Computed values

Compound & Symmetry & Method & Result \\
\hline
In3Pd3Mg2 & P63/mcm & r2SCAN & reflectance (450 nm) 65 %; reflectance (550 nm) 69 %; reflectance (633 nm) 73 %; reflectance (650 nm) 73 % \\
Rh2Ti3Si3 & Cmcm & r2SCAN & mean interband ε2 from 800 to 2500 nm 30 \\
Au7Ba2As & P-4m2 & r2SCAN & states at the Fermi level 0.27 per eV per atom \\
Ni5Te & P-62m & r2SCAN & plasma frequency 2.85 eV; rms Fermi velocity 2.02 ×10⁵ m/s; resistivity times mean free path 13.5 ×10⁻¹⁶ Ω m²; lowest plasma frequency 2.75 eV; highest plasma frequency 3.06 eV; resistivity times mean free path along best axis 11.8 ×10⁻¹⁶ Ω m² \\
Zn4SiS6 & Cc & r2SCAN shifted to the HSE06 gap & refractive index at long wavelengths 2.35; electronic permittivity 5.50; refractive index at 589 nm 2.44; birefringence at long wavelengths 0.014; birefringence at 589 nm 0.016; Abbe number 18 \\
TaMoIr2 & P4/mmm & r2SCAN & shear modulus 150 GPa; Young's modulus 387 GPa; Poisson ratio 0.29; density 18 g/cm³; hydrostatic bulk modulus 313 GPa; universal anisotropy index 0.87 \\
RhAuTeO6 & P-31c & HSE06 & sizes of the largest moments within atomic spheres (Au) 0.84 μB; sizes of the largest moments within atomic spheres (O) 0.12 μB \\
CaBaAs2O7 & P-1 & r2SCAN & nearest neighbours (As–O) 1.66 Å; nearest neighbours (Ca–O) 2.28 Å; nearest neighbours (Ba–O) 2.64 Å \\